Formula	Space group	Case	Theory	Remark	Result
Hf3In3Zr	P63/m	(0001)-oriented surface, 10.0 Å film	r²SCAN	-	electron work function 4.21 eV
TeV3	Pm-3n	point defect Cr_V, 1 in 24	PBEsol+DMFT	-	largest persistent d-electron local moment in the paramagnet 0.325 μB; maximum equal-time d-shell moment 2.076 μB
tantalum carbosulfide (Ta2CS2)	-	ultrathin sheet	r²SCAN	-	near-Fermi-level density of states (DOS, window half-width ≈ 0.4 eV) 0.254 states/eV per atom
AuRh2Y4	-	(10-11) slab, about 12 Å thick (on the ordered crystal's own axes), with Lu for the outermost Y	r²SCAN	-	electron work function 3.12 eV
C3GeSi4	Pmn21	point defect V_Ge^{0}, 32-atom cell, from the pure elements	r2SCAN+SOC	doubtful: it includes the strain energy of another functional's geometry	energy of formation 0.45 eV
Ga3PSb2	Pmm2	point defect Te_Sb (site 3 of 3), 1 in 8	r²SCAN	doubtful	ΔE_sub 0.29 eV
ordered K1.5Na0.5MoO4	P-3m1	point defect N_O (3-fold site), 1 in 24	r²SCAN	-	ΔE_sub 5.24 eV
Gd2Nb2O7P	P1	middle pair	GGA-PBEsol	-	total spin magnetic moment of the cell 28 μB; maximum atom-resolved spin moment 6.881 μB; binding energy E_b of the defect pair (negative for attraction) -3.511 eV
GeIrY	Pnma	(110)-oriented surface, 5.4 Å film	GGA-PBEsol	-	near-Fermi-level density of states (DOS, window half-width ≈ 0.2 eV) 0.519 states/eV per atom
O8SiTiZr2	Cmm2	point defect V_Ti^{0}, 48-atom cell, from the pure elements	WC	doubtful: it includes the strain energy of another functional's geometry	energy of formation 14.88 eV
ordered AgCl0.5Br0.5	I-42d	(110)-oriented surface, 6.4 Å film	r²SCAN	-	ionization potential (IP) 6.60 eV
Mg2PtSn	P4/mmm	(110)-oriented surface, 8.9 Å film	WC	-	calculated bandgap energy 0.00 eV
AcHLiSb	P3m1	point defect V_H^{0}, 32-atom cell, from the pure elements	r²SCAN	-	energy of formation 1.01 eV
AgSr2	C2/m	(001)-oriented surface, 7.5 Å film	HSE	doubtful: it includes the strain energy of another functional's geometry	surface energy per unit area 0.44 J m-2
F4In2Pb	I4/mmm	ultrathin sheet, 3 layers	HSE	-	ionization potential (IP) 4.74 eV
TiSi2	P21/m	-	DFT-LDA	-	near-Fermi-level density of states (DOS, window half-width ≈ 0.4 eV) 0.287 states/eV per atom
Ir2Rh	-	(001) slab, about 11 Å thick, with Au for the outermost Rh	r²SCAN	-	near-Fermi-level density of states (DOS, window half-width ≈ 0.2 eV) 1.182 states/eV per atom
Bi2S2Se	-	ultrathin sheet	HSE	-	ionization potential (IP) 6.89 eV
Ir4MgSc5	P4/mmm	-	r²SCAN	-	lattice parameter along the a axis 3.155 Å; lattice parameter c 18.44 Å; volumetric mass density 9.208 g/cm³; nearest-neighbor distance averaged over all atoms 2.795 Å; minimum interatomic distance 2.739 Å
Pd2Ti3	P4/mmm	-	rMS-RPBEl	-	near-Fermi-level density of states (DOS, window half-width ≈ 0.2 eV) 0.975 states/eV per atom; spin polarization near E_F 8.20 %; maximum atom-resolved spin moment 0.565 μB
MoB3	R-3m	C substituting for B, 1 in 24	DFT-LDA	doubtful: it includes the strain energy of another functional's geometry	ΔE_sub 1.09 eV
Al3HfPd4	R-3m	point defect Nb_Hf, 1 in 4	r²SCAN	-	lattice parameter along the a axis 4.399 Å; lattice parameter c 21.79 Å; average of the 14 shortest interatomic distances from the doping site 2.899 Å; relative change in mean atomic volume -0.486 %
MnRh3Sc2	P-3m1	-	r²SCAN	-	polycrystalline shear wave velocity 2.991 km s⁻¹; θ_D from the mean sound velocity 397.9 K
ordered LaRuIrAs0.5P1.5	C2	-	HISS	-	near-Fermi-level density of states (DOS, window half-width ≈ 0.4 eV) 0.296 states/eV per atom; E_mix (ref. LaRuIrAs2 and LaRuIrP2, both I-4m2) -1.845 meV atom⁻¹